Ta3V8Ir in R3m, 193Ir Mössbauer spectrum
functional: r2SCAN
Ir Mössbauer shift δ (w.r.t. Ir metal): 0.69 mm/s